Computed values

ordered Mg0.75Zn0.25S in P4/mmm was studied in SevenNet-l3i5 (machine-learned potential), where its heat of formation equals -1.18 eV atom⁻¹.
Within PET-OMAD-S (machine-learned potential), ordered RuAl1.75In1.25 in Cm is found to have a heat of formation of -0.29 eV atom⁻¹.
MoHfTaC3 in Imm2 was studied in r2SCAN meta-GGA, where its cell volume per atom equals 11.2 A^3/atom.
HgCu4 in I4/m (uniaxial strain ε = +2% along [110]) was studied in r2SCAN meta-GGA (remark: without LO-TO splitting), where its highest Γ-point phonon frequency equals 195 1/cm.